Computed values

When a neutral scandium vacancy defect (next to 3 As and 3 Te) in Sc6GeAs2Te3 (space group P-1) (periodic cell with 36 atoms) is calculated with DFT (PBEsol), the electronic DOS in a window of about ±0.4 eV centered on the Fermi energy is 0.298 states/eV per atom. We ran DFT (PBEsol) on Mn2CsFrBr6 (space group P-6m2) (remark: not the ground state) and found that its μ_orb of the most magnetic element is 0.012 μB, its mixing energy relative to FrMnBr3 and CsMnBr3 in the P63/mmc structure is 0.199 meV/atom, its VRH Poisson's ratio is 0.310, its polycrystalline longitudinal sound velocity is 2.207 km s⁻¹, its aggregate shear-wave velocity VS is 1.158 km s⁻¹ and its Debye temperature from elastic constants is 121.7 K.